Relaxed structures from a DFT study of Al on Ge's site next to Y on Ge's site in GeO2 (P3121)

They can include metastable forms and reference structures, such as a clean host or a free molecule. Learned potentials proposed many of the starting structures, and made any amorphous part.

A periodic cell (AlGe40O84Y, charge -2), relaxed in DD-r2SCAN (33.9% exact exchange):
126
Lattice="-2.4979 4.3265 -11.2657 12.4895 -4.3265 0 -9.9916 -8.653 0" pbc="T T T"
Ge 1.339 -6.335 -11.248
Ge -3.642 -6.234 -11.248
Ge -6.093 -2.027 -11.211
O -1.715 -0.397 -10.956
O 8.125 -0.054 -10.961
O -4.308 -4.719 -10.751
O -9.25 -4.78 -10.712
O 0.768 -4.8 -10.729
O -6.705 -0.494 -10.724
O 3.254 -0.446 -10.736
O -1.217 -3.002 -9.985
O 3.78 -3.046 -9.962
O -4.161 1.824 -9.962
O 1.24 -7.395 -9.891
O -6.317 -3.125 -9.899
O 1.26 1.28 -9.926
O -3.762 -7.204 -9.836
Ge 7.27 0.078 -9.499
Ge -10.241 -4.362 -9.36
Ge -5.271 -4.386 -9.355
Ge -0.246 -4.292 -9.424
Ge 4.818 -4.298 -9.399
Ge 2.258 -0.01 -9.394
Y -3.064 0.183 -9.434
O -6.28 -5.705 -8.882
O -1.254 -5.576 -8.873
O 1.258 -1.307 -8.876
O 3.798 -5.562 -8.827
O -4.137 -1.525 -8.79
O 6.139 -1.066 -8.841
O -1.187 2.989 -8.78
O -1.729 -8.192 -8.111
O 0.74 -3.877 -8.062
O 5.805 -3.772 -8.092
O -9.236 -3.849 -8.046
O 3.21 0.409 -8.012
O -4.323 -4.098 -7.938
O -1.74 0.444 -7.798
Ge -1.151 -6.682 -7.55
Ge 6.402 -2.228 -7.605
Ge -6.121 -6.736 -7.508
Ge 3.866 -6.667 -7.508
Ge -3.759 -2.51 -7.487
Ge 1.332 -2.359 -7.513
Ge -1.083 1.927 -7.399
O -4.513 -6.99 -6.957
O 0.469 -6.894 -6.994
O -7.015 -2.583 -6.953
O -2.085 -2.627 -7.037
O 2.956 -2.577 -6.976
O 8.013 -2.483 -7.038
O 0.574 1.785 -6.922
O -2.031 -6.069 -6.189
O 2.967 -6.036 -6.174
O 0.416 -1.745 -6.19
O 5.5 -1.723 -6.202
O 0.541 -10.269 -6.1
O -6.928 -6.057 -6.135
O -4.497 -1.941 -6.015
Ge -1.224 -1.972 -5.697
Ge 3.885 -1.948 -5.664
Ge 8.893 -1.89 -5.67
Ge -8.545 -6.258 -5.581
Ge -3.645 -6.298 -5.638
Ge 1.345 -6.274 -5.645
Ge 6.344 -6.348 -5.569
O 3.315 -9.064 -5.081
O -1.757 -9.048 -5.115
O -4.27 -4.797 -5.081
O 0.716 -4.772 -5.104
O 5.772 -4.803 -5.077
O -1.794 -0.474 -5.079
O 3.256 -0.447 -5.097
O -1.326 -3.084 -4.375
O 8.72 -2.993 -4.353
O -3.739 -7.351 -4.269
O 1.273 -7.365 -4.309
O -6.337 -3.125 -4.254
O 3.789 -3.031 -4.322
O -8.653 -7.323 -4.228
Ge 2.283 -8.645 -3.762
Ge -0.277 -4.297 -3.764
Ge 4.771 -4.32 -3.758
Ge 9.681 -4.305 -3.781
Ge -2.726 -8.639 -3.749
Ge -5.241 -4.347 -3.724
Ge 2.282 -0.024 -3.729
O 1.288 -9.937 -3.236
O -6.215 -5.654 -3.171
O -1.247 -5.612 -3.201
O 3.772 -5.62 -3.238
O 8.595 -5.525 -3.244
O 1.256 -1.289 -3.22
O 6.264 -1.283 -3.223
O 0.734 -3.833 -2.464
O 10.675 -3.821 -2.458
O -6.694 -8.258 -2.391
O -1.742 -8.203 -2.405
O 3.289 -8.219 -2.428
O 5.733 -3.865 -2.401
O -4.248 -3.837 -2.42
Ge 1.318 -10.998 -1.866
Ge -1.09 -6.698 -1.864
Ge 3.913 -6.709 -1.901
Ge -3.609 -2.303 -1.926
Ge 6.35 -2.349 -1.865
Ge -6.106 -6.74 -1.836
Ge 1.274 -2.327 -1.81
O -1.98 -2.37 -1.529
O 0.54 -6.968 -1.403
O 5.542 -6.909 -1.388
O 2.934 -2.585 -1.353
O 2.934 -11.257 -1.324
O -4.481 -6.942 -1.313
O 7.961 -2.574 -1.317
O 0.435 -10.242 -0.592
O -7.023 -6.133 -0.508
O -1.979 -6.107 -0.496
O 3.067 -6.126 -0.533
O 8.001 -6.041 -0.546
O 0.438 -1.65 -0.511
O 5.439 -1.724 -0.544
Ge 1.4 -6.225 -0.07
Al -1.262 -1.644 -0.108
Ge 6.392 -6.274 -0.022
Ge 3.816 -1.973 -0.012

A periodic cell (AlGe40O84Y), relaxed in r2SCAN:
126
Lattice="-2.4937 4.3191 -11.3492 12.4683 -4.3191 0 -9.9746 -8.6383 0" pbc="T T T"
Ge 1.388 -6.2 -11.331
Ge 3.923 -1.957 -11.29
Ge -3.618 2.365 -11.302
Ge 1.36 2.374 -11.348
O -1.896 -0.432 -10.975
O -9.156 -4.672 -10.882
O -4.278 -4.737 -10.912
O 0.703 -4.671 -10.859
O 8.188 -0.401 -10.87
O -6.5 -0.386 -10.757
O 3.232 -0.425 -10.848
O -1.404 -3 -10.088
O -3.777 -7.302 -9.997
O -6.277 -3.021 -9.997
O 1.189 1.285 -9.986
O 1.279 -7.262 -9.95
O 3.94 -2.965 -9.863
O -3.709 1.379 -9.858
Ge -10.153 -4.276 -9.501
Ge -5.241 -4.33 -9.503
Ge -0.353 -4.264 -9.526
Ge -2.684 0.012 -9.474
Ge 2.249 0.004 -9.467
Ge 7.258 0.067 -9.469
Ge 5.033 -4.225 -9.344
O -1.126 2.981 -9.064
O -6.289 -5.614 -8.964
O -1.363 -5.579 -8.997
O 1.228 -1.323 -8.979
O -3.757 -1.255 -8.94
O 3.949 -5.495 -8.834
O 6.221 -1.185 -8.847
O -1.648 -8.167 -8.164
O -1.587 0.393 -8.17
O -9.166 -3.856 -8.12
O -4.239 -3.893 -8.137
O 0.6 -3.894 -8.113
O 3.309 0.374 -8.128
O 6.036 -3.731 -7.961
Ge -0.923 1.941 -7.662
Ge -6.06 -6.711 -7.62
Ge -1.167 -6.6 -7.595
Ge -3.637 -2.354 -7.586
Ge 1.28 -2.38 -7.595
Ge 3.951 -6.669 -7.548
Ge 6.29 -2.093 -7.366
O -4.38 -6.833 -7.182
O 0.763 1.678 -7.199
O 0.475 -6.894 -7.068
O -1.996 -2.622 -7.068
O 2.884 -2.735 -7.025
O -6.901 -2.649 -6.983
O 0.895 -10.277 -6.294
O 7.764 -1.742 -6.337
O -6.823 -6.14 -6.151
O 3.036 -6.08 -6.171
O -1.985 -6.022 -6.165
O -4.451 -1.655 -6.2
O 0.472 -1.709 -6.203
O 5.199 -1.571 -6.146
Ge -8.506 -6.316 -5.735
Ge 1.385 -6.321 -5.701
Ge -3.675 -6.201 -5.702
Ge -1.172 -1.952 -5.676
O -2.431 -9.093 -5.621
Ge 6.393 -6.227 -5.63
Ge 3.619 -2.016 -5.618
O 3.488 -9.039 -5.17
O 5.688 -4.694 -5.179
O -4.264 -4.624 -5.211
O -1.778 -0.419 -5.159
O 0.824 -4.806 -5.08
O 3.012 -0.463 -5.146
Y -0.408 -9.707 -4.825
O 1.209 -7.628 -4.487
O -3.974 -7.233 -4.359
O -8.83 -7.288 -4.309
O 3.57 -3.106 -4.258
O -1.266 -3.044 -4.314
O 6.27 -7.229 -4.206
Al -3.192 -8.7 -3.956
O 8.917 -2.878 -4.027
Ge 2.477 -8.681 -3.809
Ge 4.69 -4.356 -3.78
Ge -5.214 -4.287 -3.779
Ge -0.248 -4.34 -3.773
Ge 9.764 -4.316 -3.727
Ge 2.121 0.025 -3.735
O 1.355 -9.961 -3.285
O 3.728 -5.732 -3.288
O -1.321 -5.628 -3.335
O -6.314 -5.544 -3.273
O -3.696 -1.357 -3.253
O 5.995 -1.38 -3.228
O 1.111 -1.286 -3.205
O -1.663 -8.331 -3.051
O 3.306 -8.257 -2.362
O -6.801 -8.172 -2.414
O -4.219 -3.951 -2.375
O 5.666 -4.005 -2.377
O 10.904 -4.028 -2.393
O 0.746 -3.932 -2.395
Ge -1.193 -6.895 -2.14
Ge 1.411 -11.086 -1.885
Ge -6.16 -6.631 -1.914
Ge -3.578 -2.408 -1.871
Ge 1.334 -2.381 -1.862
Ge 6.283 -2.434 -1.907
Ge 3.888 -6.689 -1.833
O 0.469 -7.031 -1.565
O 3.058 -11.213 -1.36
O -4.519 -6.894 -1.401
O 7.941 -2.664 -1.4
O 2.999 -2.579 -1.388
O -1.951 -2.689 -1.308
O 5.492 -6.994 -1.243
O -1.984 -6.333 -0.678
O 0.472 -10.35 -0.612
O 2.9 -6.026 -0.563
O -6.947 -5.955 -0.501
O 8.038 -6.024 -0.513
O 5.518 -1.8 -0.463
O 0.523 -1.726 -0.463
Ge 1.22 -6.294 -0.157
Ge -1.172 -10.609 -0.062
Ge -3.605 -6.294 -0.038

A periodic cell (AlGe40O84Y, charge -1, net moment 1 μB), relaxed in r2SCAN:
126
Lattice="-2.4937 4.3191 -11.3492 12.4683 -4.3191 0 -9.9746 -8.6383 0" pbc="T T T"
Ge -3.605 -6.266 -11.339
Ge -1.084 -1.931 -11.308
Ge -3.582 2.39 -11.326
O -9.119 -4.689 -10.878
O -6.831 -0.418 -10.874
O -4.189 -4.712 -10.805
O 0.761 -4.749 -10.801
O -1.675 -0.382 -10.79
O 3.242 -0.428 -10.849
O 8.266 -0.401 -10.75
O 1.221 -7.391 -10.007
O 3.578 -3.073 -10.03
O -6.258 -2.999 -9.994
O -3.697 1.314 -9.966
O 1.263 1.315 -9.996
O -3.731 -7.309 -9.938
O -1.251 -3.014 -9.944
Ge -10.172 -4.356 -9.524
Ge 4.603 -4.381 -9.513
Ge -5.223 -4.298 -9.462
Ge 2.274 0.004 -9.46
Ge -0.242 -4.337 -9.431
Ge -2.671 0.03 -9.403
Ge 7.2 -0.027 -9.41
O -1.134 2.884 -9.102
O 3.615 -5.718 -8.99
O -6.276 -5.593 -8.959
O 6.104 -1.316 -9.008
O -1.284 -5.65 -8.943
O -3.714 -1.283 -8.928
O 1.221 -1.28 -8.925
O -9.257 -3.965 -8.08
O 5.551 -3.972 -8.117
O -4.254 -3.876 -8.072
O 3.318 0.406 -8.117
O -1.852 -8.242 -7.953
O 0.739 -3.905 -8.049
O -1.645 0.4 -8.042
Ge 6.322 -2.469 -7.686
Ge -6.086 -6.672 -7.593
Ge 3.819 -6.733 -7.575
Ge -0.94 1.952 -7.618
Ge -1.227 -6.654 -7.511
Ge -3.626 -2.339 -7.541
Ge 1.355 -2.349 -7.546
O 7.951 -2.701 -7.284
O 0.737 1.672 -7.163
O -4.429 -6.837 -7.099
O -6.998 -2.623 -7.061
O 3.007 -2.593 -7.055
O 0.425 -6.926 -7.022
O -1.992 -2.6 -6.999
O 0.849 -10.219 -6.283
O 5.552 -1.757 -6.253
O 2.966 -6.068 -6.205
O -6.877 -6.031 -6.17
O -2.056 -5.898 -6.176
O -4.514 -1.67 -6.195
O 0.506 -1.689 -6.17
Ge -8.543 -6.276 -5.712
Ge 1.327 -6.302 -5.663
Ge 6.313 -6.25 -5.687
Ge 3.912 -1.943 -5.701
Y 8.836 -1.708 -5.663
Ge -3.71 -6.162 -5.645
Ge -1.141 -1.915 -5.631
O 5.663 -4.709 -5.209
O -4.314 -4.58 -5.199
O 3.29 -0.391 -5.202
O 3.351 -9.046 -5.147
O 0.764 -4.746 -5.123
O -1.777 -0.395 -5.095
O -1.769 -8.4 -4.823
O 1.214 -7.408 -4.316
O -8.732 -7.344 -4.339
O 6.164 -7.258 -4.263
O -4.021 -7.158 -4.275
O -1.242 -2.995 -4.259
O 3.723 -2.977 -4.301
O 8.658 -3.063 -4.085
Ge 2.279 -8.694 -3.813
Ge -5.277 -4.262 -3.774
Ge 4.74 -4.295 -3.783
Ge 2.291 0.004 -3.825
Ge -0.222 -4.305 -3.749
Ge 9.686 -4.348 -3.687
Al -3.006 -8.344 -3.527
O 1.235 -9.999 -3.303
O 3.682 -5.588 -3.268
O 1.269 -1.305 -3.301
O 6.22 -1.242 -3.26
O -1.257 -5.589 -3.21
O -6.34 -5.544 -3.249
O -3.726 -1.432 -3.242
O -6.708 -8.206 -2.438
O 3.217 -8.231 -2.409
O -4.258 -3.974 -2.376
O 0.786 -3.891 -2.38
O 5.767 -3.911 -2.429
O 10.769 -3.991 -2.333
O -1.86 -8.119 -2.24
Ge 6.408 -2.347 -1.959
Ge 1.365 -11.047 -1.896
Ge -6.115 -6.653 -1.918
Ge 3.852 -6.685 -1.918
Ge 1.401 -2.336 -1.897
Ge -1.117 -6.634 -1.809
Ge -3.607 -2.446 -1.841
O 3.032 -11.219 -1.407
O -4.459 -6.916 -1.414
O 5.512 -6.916 -1.44
O 3.046 -2.584 -1.386
O 0.543 -6.875 -1.338
O -1.961 -2.645 -1.314
O 8.019 -2.642 -1.34
O 0.531 -1.634 -0.553
O -4.395 -10.379 -0.523
O 0.536 -10.346 -0.523
O 3.058 -6.056 -0.491
O 7.995 -6.097 -0.476
O -6.952 -6.04 -0.507
O -1.975 -5.911 -0.456
Ge 3.865 -10.604 -0.003
Ge 6.326 -6.295 -0.022
Ge -3.625 -6.247 -0.019
Ge 3.935 -1.94 -0.024

A periodic cell (AlGe40O84Y, charge -2), relaxed in r2SCAN:
126
Lattice="-2.4937 4.3191 -11.3492 12.4683 -4.3191 0 -9.9746 -8.6383 0" pbc="T T T"
Ge -3.547 -6.399 -11.254
Ge 1.337 -6.288 -11.336
Ge -6.081 -2.022 -11.304
O 8.1 0.172 -11.251
O -1.817 -0.31 -10.953
O -4.278 -4.841 -10.836
O -9.211 -4.737 -10.821
O 0.759 -4.729 -10.825
O -6.656 -0.453 -10.789
O 3.258 -0.406 -10.813
O 1.213 -7.365 -9.964
O -6.298 -3.135 -9.983
O -1.292 -2.968 -10.017
O 3.722 -3.044 -9.996
O 8.288 -1.947 -9.996
O 1.22 1.292 -9.958
O -3.676 -7.367 -9.831
Ge 7.408 -0.209 -9.641
Ge -5.233 -4.422 -9.451
Ge -0.291 -4.281 -9.493
Ge 4.779 -4.315 -9.452
Y -3.151 0.479 -9.5
Ge -10.222 -4.353 -9.445
Ge 2.247 -0.011 -9.442
O -1.299 -5.612 -8.993
O 1.226 -1.335 -8.962
O -6.293 -5.707 -8.919
O 3.739 -5.612 -8.934
O -4.089 -1.319 -8.884
O -1.207 2.951 -8.902
O 6.049 -1.096 -8.841
O -1.581 -8.336 -8.229
O -9.228 -3.903 -8.073
O 0.712 -3.914 -8.098
O 5.767 -3.843 -8.096
O -4.277 -4.013 -8.047
O 3.18 0.366 -8.012
O -1.773 0.46 -7.901
Ge -1.141 -6.761 -7.677
Ge 3.85 -6.68 -7.555
Ge -3.732 -2.393 -7.616
Ge 1.331 -2.378 -7.567
Ge 6.324 -2.256 -7.596
Ge -6.104 -6.746 -7.532
Ge -1.064 1.932 -7.46
O 0.516 -6.901 -7.112
O -2.051 -2.614 -7.136
O 8.003 -2.558 -7.132
O -4.475 -7.027 -7.007
O -6.975 -2.594 -7.034
O 2.977 -2.618 -7.03
O 0.606 1.774 -6.982
O -1.973 -6.132 -6.255
O 2.984 -6.012 -6.192
O 0.454 -1.718 -6.211
O 0.551 -10.227 -6.149
O -6.883 -6.028 -6.13
O -4.46 -1.849 -6.096
O 5.506 -1.766 -6.125
Ge -1.218 -1.957 -5.758
Ge -3.601 -6.323 -5.675
Ge 1.322 -6.261 -5.708
Ge 3.844 -1.966 -5.657
Ge 8.867 -1.912 -5.737
Ge 6.348 -6.309 -5.63
Ge -8.53 -6.222 -5.602
O -1.8 -9.039 -5.21
O 0.709 -4.72 -5.183
O -1.8 -0.421 -5.188
O 3.317 -8.99 -5.114
O -4.205 -4.775 -5.145
O 5.735 -4.758 -5.123
O 3.241 -0.413 -5.143
O -1.349 -3.033 -4.377
O 8.675 -2.981 -4.363
O -3.754 -7.351 -4.262
O 1.199 -7.336 -4.332
O -6.306 -3.095 -4.288
O 3.703 -3.028 -4.277
O -8.699 -7.294 -4.232
Ge -2.718 -8.663 -3.77
Ge 2.245 -8.617 -3.777
Ge -5.215 -4.357 -3.781
Ge -0.285 -4.286 -3.804
Ge 4.738 -4.326 -3.753
Ge 9.677 -4.304 -3.825
Ge 2.254 -0.014 -3.752
O 1.256 -9.958 -3.305
O -1.296 -5.608 -3.271
O 3.703 -5.635 -3.257
O 8.584 -5.547 -3.28
O 1.228 -1.323 -3.277
O -6.24 -5.662 -3.244
O 6.26 -1.339 -3.214
O 0.736 -3.884 -2.456
O 10.754 -3.881 -2.519
O -6.708 -8.269 -2.374
O -1.688 -8.238 -2.43
O 3.215 -8.218 -2.378
O -4.237 -3.893 -2.415
O 5.724 -3.926 -2.37
Ge 1.316 -10.986 -1.877
Ge -6.107 -6.718 -1.858
Ge -1.086 -6.687 -1.904
Ge 3.837 -6.679 -1.856
Ge -3.611 -2.331 -1.935
Ge 1.314 -2.352 -1.843
Ge 6.401 -2.407 -1.83
O -1.967 -2.428 -1.49
O 2.971 -11.245 -1.364
O -4.458 -6.934 -1.354
O 0.566 -6.889 -1.419
O 5.497 -6.919 -1.376
O 2.983 -2.627 -1.372
O 8.02 -2.72 -1.299
O 0.438 -10.139 -0.638
O -4.48 -10.371 -0.496
O -6.981 -6.06 -0.497
O -1.956 -6.081 -0.504
O 8 -6.052 -0.518
O 3.026 -6.015 -0.474
O 0.486 -1.633 -0.527
Al -1.222 -1.404 -0.285
Ge 6.361 -6.267 -0.003
Ge 1.33 -6.137 -0.006
Ge 3.842 -1.974 -0.001

A periodic cell (AlGe40O84Y), relaxed in HSEsol:
126
Lattice="-2.4967 4.3243 -11.2902 12.4833 -4.3243 0 -9.9866 -8.6487 0" pbc="T T T"
Ge 1.376 -6.211 -11.277
Ge 3.916 -1.97 -11.23
Ge -3.63 2.36 -11.241
O -1.903 -0.463 -10.911
O -4.279 -4.764 -10.84
O -9.166 -4.7 -10.822
O 0.699 -4.7 -10.787
O 3.233 -0.452 -10.776
O 8.197 -0.428 -10.794
O -6.496 -0.413 -10.683
O -3.757 -7.319 -9.957
O -6.261 -3.034 -9.956
O -1.389 -3.018 -10.048
O 1.294 -7.289 -9.924
O 1.213 1.283 -9.943
O 3.976 -2.982 -9.823
O -3.696 1.362 -9.821
Ge -10.156 -4.278 -9.462
Ge -5.235 -4.331 -9.452
Ge -0.346 -4.265 -9.472
Ge -2.676 0.011 -9.427
Ge 2.259 0.011 -9.416
Ge 7.273 0.069 -9.416
Ge 5.058 -4.228 -9.292
O -1.104 3 -9.01
O -6.273 -5.604 -8.907
O -1.344 -5.569 -8.934
O 1.251 -1.303 -8.913
O -3.732 -1.243 -8.873
O 3.989 -5.483 -8.762
O 6.251 -1.172 -8.784
O -1.579 0.422 -8.15
O -1.664 -8.149 -8.121
O -4.241 -3.871 -8.106
O 0.602 -3.862 -8.081
O -9.175 -3.829 -8.104
O 3.309 0.411 -8.095
O 6.054 -3.707 -7.932
Ge -6.072 -6.703 -7.579
Ge -1.177 -6.598 -7.551
Ge 1.282 -2.367 -7.551
Ge -0.931 1.955 -7.625
Ge 3.955 -6.672 -7.507
Ge -3.64 -2.351 -7.543
Ge 6.303 -2.089 -7.324
O 0.739 1.698 -7.154
O -4.408 -6.823 -7.134
O 0.453 -6.879 -7.025
O 2.87 -2.716 -6.972
O -2.014 -2.616 -7.017
O -6.934 -2.655 -6.926
O 0.866 -10.297 -6.27
O 7.756 -1.737 -6.291
O -4.478 -1.679 -6.178
O 0.455 -1.714 -6.178
O -6.854 -6.154 -6.129
O 3.017 -6.113 -6.149
O -2.011 -6.035 -6.142
O 5.201 -1.586 -6.122
Ge -8.522 -6.333 -5.707
Ge 1.38 -6.344 -5.672
Ge -3.683 -6.212 -5.67
O -2.423 -9.14 -5.589
Ge 6.398 -6.25 -5.6
Ge -1.172 -1.963 -5.644
Ge 3.633 -2.02 -5.584
O -4.275 -4.652 -5.174
O 3.472 -9.082 -5.138
O 5.697 -4.73 -5.144
O 3.024 -0.486 -5.099
O -1.784 -0.448 -5.12
O 0.834 -4.848 -5.028
Y -0.409 -9.733 -4.796
O 1.214 -7.659 -4.485
O -8.823 -7.315 -4.3
O -3.959 -7.25 -4.343
O -1.239 -3.064 -4.306
O 6.301 -7.248 -4.187
O 3.611 -3.118 -4.247
O 8.965 -2.883 -4.001
Al -3.177 -8.71 -3.948
Ge 2.466 -8.701 -3.798
Ge -0.237 -4.35 -3.752
Ge 4.711 -4.364 -3.761
Ge -5.212 -4.293 -3.757
Ge 9.79 -4.323 -3.703
Ge 2.132 0.024 -3.713
O 1.354 -9.97 -3.272
O 3.76 -5.727 -3.258
O -1.302 -5.626 -3.307
O -6.298 -5.542 -3.248
O 6.032 -1.365 -3.204
O -3.679 -1.344 -3.223
O 1.134 -1.274 -3.172
O -1.648 -8.325 -3.063
O -6.819 -8.152 -2.407
O 3.291 -8.244 -2.374
O 5.68 -3.984 -2.378
O 10.924 -4.017 -2.387
O -4.222 -3.932 -2.373
O 0.74 -3.912 -2.388
Ge -1.195 -6.905 -2.141
Ge 1.402 -11.092 -1.884
Ge -6.177 -6.627 -1.902
Ge -3.591 -2.402 -1.861
Ge 6.291 -2.428 -1.899
Ge 3.881 -6.699 -1.827
Ge 1.329 -2.377 -1.848
O 0.446 -7.035 -1.549
O 3.036 -11.199 -1.355
O -4.555 -6.879 -1.375
O 2.979 -2.572 -1.367
O 7.932 -2.649 -1.383
O -1.981 -2.675 -1.287
O 5.464 -6.998 -1.216
O -2.014 -6.375 -0.7
O 0.45 -10.377 -0.627
O 2.877 -6.054 -0.578
O -6.987 -5.964 -0.514
O 8.014 -6.041 -0.529
O 5.504 -1.817 -0.474
O 0.5 -1.745 -0.467
Ge 1.214 -6.314 -0.158
Ge -1.176 -10.626 -0.062
Ge -3.611 -6.309 -0.038
Ge 3.855 -1.954 -0.001

A periodic cell (AlGe40O84Y, charge -1, net moment 1 μB), relaxed in HSEsol:
126
Lattice="-2.4967 4.3243 -11.2902 12.4833 -4.3243 0 -9.9866 -8.6487 0" pbc="T T T"
Ge -3.614 -6.276 -11.288
Ge -1.095 -1.942 -11.254
Ge -3.592 2.384 -11.256
O -9.121 -4.714 -10.817
O 3.235 -0.457 -10.782
O -6.847 -0.441 -10.806
O 0.765 -4.78 -10.732
O -4.197 -4.739 -10.743
O -1.675 -0.408 -10.721
O 8.272 -0.427 -10.681
O 1.257 -7.408 -9.966
O 3.595 -3.09 -9.985
O -6.245 -3.013 -9.959
O 1.283 1.309 -9.956
O -3.716 -7.324 -9.907
O -1.232 -3.031 -9.909
O -3.666 1.312 -9.906
Ge -10.164 -4.359 -9.478
Ge 4.619 -4.379 -9.457
Ge -5.223 -4.301 -9.419
Ge -0.236 -4.342 -9.385
Ge -2.656 0.03 -9.351
Ge 2.28 0.007 -9.411
Ge 7.213 -0.018 -9.364
O -1.099 2.899 -9.051
O 3.646 -5.705 -8.924
O -6.264 -5.584 -8.906
O -1.268 -5.64 -8.886
O -3.691 -1.268 -8.862
O 1.24 -1.266 -8.866
O 6.126 -1.295 -8.95
O -9.256 -3.946 -8.054
O 5.568 -3.937 -8.089
O 3.317 0.436 -8.089
O -4.261 -3.854 -8.047
O 0.734 -3.884 -8.021
O -1.636 0.425 -8.01
O -1.858 -8.219 -7.931
Ge -6.096 -6.669 -7.559
Ge 6.318 -2.442 -7.639
Ge -0.929 1.962 -7.586
Ge -1.235 -6.653 -7.476
Ge 3.822 -6.733 -7.533
Ge -3.635 -2.337 -7.501
Ge 1.347 -2.345 -7.51
O 7.935 -2.652 -7.218
O -4.453 -6.829 -7.062
O 0.733 1.688 -7.124
O 0.401 -6.922 -6.977
O -7.026 -2.609 -7.008
O 2.981 -2.589 -7.006
O -2.018 -2.596 -6.947
O 0.85 -10.244 -6.261
O 2.944 -6.098 -6.182
O -2.079 -5.926 -6.152
O 5.516 -1.761 -6.231
O -4.538 -1.687 -6.173
O 0.482 -1.707 -6.152
O -6.897 -6.05 -6.148
Ge -8.549 -6.292 -5.685
Ge 6.319 -6.263 -5.654
Ge 3.896 -1.955 -5.671
Ge 1.32 -6.325 -5.636
Ge -3.72 -6.176 -5.62
Ge -1.146 -1.933 -5.599
Y 8.879 -1.737 -5.617
O 5.671 -4.737 -5.17
O -4.322 -4.608 -5.167
O 3.28 -0.418 -5.163
O 3.351 -9.087 -5.117
O 0.765 -4.787 -5.079
O -1.775 -0.429 -5.049
O -1.774 -8.436 -4.812
O -8.721 -7.361 -4.328
O 1.225 -7.447 -4.318
O -4.009 -7.175 -4.263
O 3.741 -2.995 -4.289
O 6.199 -7.275 -4.247
O -1.22 -3.017 -4.247
O 8.712 -3.081 -4.059
Ge 2.287 -8.712 -3.801
Ge -5.272 -4.269 -3.756
Ge 4.75 -4.3 -3.766
Ge 2.297 0.005 -3.8
Ge 9.721 -4.365 -3.653
Ge -0.214 -4.317 -3.726
Al -3.011 -8.352 -3.504
O 1.262 -10.011 -3.278
O 1.286 -1.291 -3.266
O -1.241 -5.585 -3.179
O 3.708 -5.587 -3.244
O -6.321 -5.543 -3.227
O -3.703 -1.425 -3.198
O 6.251 -1.243 -3.242
O -6.715 -8.19 -2.438
O 3.217 -8.218 -2.419
O -4.264 -3.959 -2.372
O 0.787 -3.873 -2.38
O 5.77 -3.892 -2.43
O 10.797 -3.981 -2.321
O -1.875 -8.102 -2.234
Ge 6.411 -2.345 -1.952
Ge 1.369 -11.056 -1.885
Ge -6.122 -6.654 -1.912
Ge 3.849 -6.689 -1.914
Ge 1.393 -2.332 -1.885
Ge -1.136 -6.635 -1.795
Ge -3.618 -2.45 -1.818
O 3.02 -11.217 -1.384
O -4.48 -6.908 -1.402
O 5.492 -6.917 -1.421
O 3.023 -2.572 -1.366
O 0.511 -6.87 -1.319
O -1.991 -2.647 -1.274
O 8.006 -2.632 -1.328
O 0.506 -1.654 -0.558
O -4.423 -10.406 -0.538
O 0.514 -10.368 -0.539
O -6.974 -6.057 -0.519
O 3.033 -6.079 -0.508
O 7.975 -6.126 -0.478
O -2.001 -5.919 -0.46
Ge 3.875 -10.621 -0.002
Ge -3.637 -6.257 -0.02
Ge 6.319 -6.314 -0.02
Ge 3.935 -1.948 -0.027
